Computed values

PBEsol run on La₂MoN₂O₂ [P6̄m2, hexagonal] finished: volume = 14.8 Å³ per atom
rev-vdW-DF2 run on ordered Sn₀.₅Ge₀.₅Bi₂S₄ [C2/m, monoclinic] finished: volume = 25.0 Å³ per atom
PBEsol run on Hf₂N (hafnium nitride) [P4₂/mnm, tetragonal], under 16 GPa pressure finished: volume = 14.0 Å³ per atom
rev-vdW-DF2 run on MnOF [Pnma], -1.5% biaxial strain in the (100) plane finished: volume = 11.2 Å³ per atom